r²SCAN+SOC gives electron carriers in PbLi3KO4 in P-1 a highest power factor over relaxation time (300 K) of 2.9 ×10¹⁰ W/(m K² s), a highest power factor over relaxation time (600 K) of 7.8 ×10¹⁰ W/(m K² s) and a highest power factor over relaxation time (900 K) of 13 ×10¹⁰ W/(m K² s).
r²SCAN+rVV10 predicts that BaCaCdSb2 in Cmc21 has a polar well depth upper bound of 46.3 meV/atom and a non-polar reference's energy above the crystal of 46.3 meV/atom.
r²SCAN+rVV10 gives CrSbSe3 in Pnma (at 300 K) a frequency below which heat is carried in 100 nm grains (50%) of 63 cm-1 and a frequency below which heat is carried in 100 nm grains (90%) of 133 cm-1.
DFT (PBEsol) gives YRh4Si2 in Pnma a superconducting temperature at other mu star (0.10) of 0.00 K and a superconducting temperature at other mu star (0.16) of 0.00 K.
HSE06 hybrid DFT predicts that the Sn 3d5/2 photoelectron line of SnNaCsO3 in Cmcm has a binding energy from the valence band top of 481.37 eV.
r²SCAN+U predicts that olivine FeMnSiO4 (remark: without LO-TO splitting) has a highest zone-center phonon frequency of 952 cm-1.
r2SCAN meta-GGA gives Ca2AlGeP in P21/m a rms displacement at 298 K (Ca, a) of 0.140 Å, a rms displacement at 298 K (Ca, b) of 0.105 Å, a rms displacement at 298 K (Ca, c) of 0.105 Å, a rms displacement at 298 K (Al, a) of 0.100 Å, a rms displacement at 298 K (Al, b) of 0.100 Å and a rms displacement at 298 K (Al, c) of 0.105 Å.
r²SCAN+U gives Sr3PbNiO6 in R-3c (at 600 K) a lattice thermal conductivity of 2.3 W/(m K), an isotopically pure lattice thermal conductivity of 2.3 W/(m K), a lattice thermal conductivity in 100 nm grains of 2.0 W/(m K), a lattice thermal diffusivity of 0.83 mm²/s, an isochoric heat capacity of 2.82 MJ/(m³ K) and a heat capacity weighted anharmonic linewidth percent of frequency of 5.4.
r2SCAN meta-GGA predicts that pentaniobium trisilicide in I4/mcm has a superconducting temperature at other mu star (0.10) of 0.18 K and a superconducting temperature at other mu star (0.16) of 0.00 K.
r2SCAN meta-GGA predicts that ordered Hf0.5Zr0.5O2 in P21 has an elastic constant (C44) of 89.1 GPa, an elastic constant (C55) of 129 GPa, an elastic constant (C66) of 91.8 GPa, an elastic constant (C15) of 4.1 GPa, an elastic constant (C25) of 0.9 GPa and an elastic constant (C35) of 0.2 GPa.
r2SCAN meta-GGA gives La3Si2O8F in C2/c a rms displacement at 298 K (La, a) of 0.082 Å, a rms displacement at 298 K (La, b) of 0.072 Å, a rms displacement at 298 K (La, c) of 0.073 Å, a rms displacement at 298 K (Si, a) of 0.076 Å, a rms displacement at 298 K (Si, b) of 0.069 Å and a rms displacement at 298 K (Si, c) of 0.065 Å.
r²SCAN+U+rVV10 gives chromium tetrafluoride in C2/c (at 300 K) a lattice thermal conductivity (c) of 4.6 W/(m K).
r²SCAN+rVV10 predicts that kermesite (antimony oxysulfide) has a percent change of axes for 1 percent of volume (a) of 0.36, a percent change of axes for 1 percent of volume (b) of 0.17 and a percent change of axes for 1 percent of volume (c) of 0.52.
r²SCAN+U gives VMnF5 in C2/c a percent change of axes for 1 percent of volume (a) of 0.30, a percent change of axes for 1 percent of volume (b) of 0.35 and a percent change of axes for 1 percent of volume (c) of 0.36.
r²SCAN+rVV10 gives ordered PtSe1.5S0.5 in P-3m1 an energy above hull of 4 meV/atom, a cohesive energy of 4.34 eV/atom, a density of 8.82 g/cm³ and a formation energy with spin-orbit coupling of -0.433 eV/atom.
r²SCAN+rVV10 gives C4H6O4 in P21/c a vibrational free energy (50 K) of 208 meV/atom, a vibrational free energy (100 K) of 207 meV/atom, a vibrational free energy (200 K) of 202 meV/atom, a vibrational free energy (298 K) of 193 meV/atom, a vibrational free energy (600 K) of 146 meV/atom and a vibrational free energy (1000 K) of 48 meV/atom.
r2SCAN meta-GGA gives Cu2O in Imma (remark: has imaginary modes) a most imaginary phonon frequency of -24 cm-1.
r2SCAN meta-GGA gives Cs2Mg(H2P2O7)2·2H2O in P-1 a highest polar longitudinal frequency of 3554 cm-1.
HSE06+SOC gives ordered Cd0.75Zn0.25Se in P-43m a undoped conductivity over relaxation time (900 K) of 0.00032 ×10¹⁸ per Ω m s.
r2SCAN meta-GGA predicts that SrZr(BO3)2 in R-3 (at 300 K) has a median free path (heat carriers) of 16 nm, a median speed (heat carriers) of 3.0 km/s and a median lifetime (heat carriers) of 5.3 ps.
r²SCAN+rVV10 predicts that Bi3Te2S in P-3m1 has a mean phonon frequency (Bi) of 70 cm-1, a mean phonon frequency (Te) of 92 cm-1 and a mean phonon frequency (S) of 172 cm-1.
r²SCAN+rVV10 and r²SCAN gives phosphorus in P-3m1 a total infrared intensity of 0.00 km/mol.
r2SCAN meta-GGA predicts that PdSr2F6 in Cmce has a static dielectric constant of 6.2.
r2SCAN meta-GGA predicts that GaMg2CuS4 in I-42m (at 300 K) has a lattice thermal conductivity of 6.5 W/(m K), an isotopically pure lattice thermal conductivity of 6.6 W/(m K), a lattice thermal conductivity in 100 nm grains of 3.3 W/(m K), a lattice thermal diffusivity of 3.7 mm²/s, an isochoric heat capacity of 1.78 MJ/(m³ K) and a heat capacity weighted anharmonic linewidth percent of frequency of 2.3.